Calculations on a film, in (100) orientation, of AgHfZn (approximately 8 Å thick, indexed in the unit cell of the ordered structure) with DFT (r2SCAN) yield a calculated VBM–CBM gap of 0.00 eV. With hybrid DFT (HSE06), we obtain for Au₅Cu [P4/mmm, no. 123] a calculated VBM–CBM gap of 0.00 eV. With hybrid DFT (HSE06), we obtain for the (110) surface of Sc2SbTe [P4/mmm] (14.5 Å film) a calculated VBM–CBM gap of 0.00 eV. Calculations on Al₅As₄Sb [Imm2, no. 44] with DFT (LDA) yield a calculated VBM–CBM gap of 0.85 eV.